First-principles data

| formula | functional | remark | standard deviation σ across sites of the energy of H bound as O–H beside two trapped electrons with respect to hydridic H, both at charge -1 [eV] |
|---|---|---|---|
| interstitial hydrogen in amorphous indium gallium zinc oxide (In:Ga:Zn = 1:3:6) | DFT (r2SCAN) | a learned potential made the glass; not checked against measurements; some of its traps are shallow in r2SCAN, and may ionise in a larger cell | 0.39 |
| interstitial H in amorphous Ga-Zn oxide (Ga:Zn = 1:2) | DFT (r2SCAN) | a learned potential made the glass; not checked against measurements; some of its traps are shallow in r2SCAN, and may ionise in a larger cell | 0.25 |
| interstitial hydrogen in amorphous indium gallium zinc oxide (In:Ga:Zn = 2:1:3) | HSE06 (relaxed in HSE06) | a learned potential made the glass; not checked against measurements; some of its traps are shallow in r2SCAN, and may ionise in a larger cell | 0.46 |
| interstitial hydrogen in amorphous indium gallium zinc oxide (In:Ga:Zn = 5:1:6) | HISS | a learned potential made the glass; not checked against measurements; some of its traps are shallow in r2SCAN, and may ionise in a larger cell | 0.44 |
| interstitial hydrogen in amorphous indium gallium zinc oxide (In:Ga:Zn = 3:1:2) | DFT (r2SCAN) | a learned potential made the glass; not checked against measurements; some of its traps are shallow in r2SCAN, and may ionise in a larger cell | 0.43 |
| amorphous indium zinc oxide (In:Zn = 1:5 in atomic ratio) with interstitial hydrogen | hybrid DFT (HSE06) | a learned potential made the glass; not checked against measurements; some of its traps are shallow in r2SCAN, and may ionise in a larger cell | 0.38 |
| amorphous indium zinc oxide (In:Zn = 2:1 in atomic ratio) with interstitial hydrogen | DD-PBE0 | a learned potential made the glass; not checked against measurements; some of its traps are shallow in r2SCAN, and may ionise in a larger cell | 0.58 |
| interstitial H in amorphous InGaZnO4 (cooled at 270 K/ps) | HISS | a learned potential made the glass; not checked against measurements; some of its traps are shallow in r2SCAN, and may ionise in a larger cell | 0.49 |
| amorphous gallium zinc oxide (Ga:Zn = 5:1 in atomic ratio) with interstitial hydrogen | DD-PBE0 | a learned potential made the glass; not checked against measurements; some of its traps are shallow in r2SCAN, and may ionise in a larger cell | 0.33 |
| interstitial hydrogen in amorphous indium gallium zinc oxide (In:Ga:Zn = 1:4:1) | hybrid DFT (HSE06) | a learned potential made the glass; not checked against measurements; some of its traps are shallow in r2SCAN, and may ionise in a larger cell | 0.53 |
| interstitial hydrogen in amorphous indium gallium zinc oxide (In:Ga:Zn = 1:1:2) | HISS | a learned potential made the glass; not checked against measurements; some of its traps are shallow in r2SCAN, and may ionise in a larger cell | 0.39 |
| interstitial H in amorphous In-Ga-Zn oxide (In:Ga:Zn = 1:3:2) | DD-PBE0 | a learned potential made the glass; not checked against measurements; some of its traps are shallow in r2SCAN, and may ionise in a larger cell | 0.38 |
| amorphous gallium zinc oxide (Ga:Zn = 1:1 in atomic ratio) with interstitial hydrogen | HSE06 (relaxed in HSE06) | a learned potential made the glass; not checked against measurements; some of its traps are shallow in r2SCAN, and may ionise in a larger cell | 0.42 |
| interstitial hydrogen in amorphous indium gallium zinc oxide (In:Ga:Zn = 2:1:2) | hybrid DFT (HSE06) | a learned potential made the glass; not checked against measurements; some of its traps are shallow in r2SCAN, and may ionise in a larger cell | 0.34 |
| interstitial hydrogen in amorphous indium gallium zinc oxide (In:Ga:Zn = 3:2:1) | HISS | a learned potential made the glass; not checked against measurements; some of its traps are shallow in r2SCAN, and may ionise in a larger cell | 0.53 |
| interstitial H in amorphous In-Zn oxide (In:Zn = 5:1) | HISS | a learned potential made the glass; not checked against measurements; some of its traps are shallow in r2SCAN, and may ionise in a larger cell | 0.41 |